Simulation summary

We ran PET-OMAD-S+D3(BJ) (machine-learned potential) on HfLi$_2$Br$_6$ in P$\bar{3}$1m and found that its lowest ω$_{opt}$(Γ) (< 0 if imaginary) is 61.27 1/cm.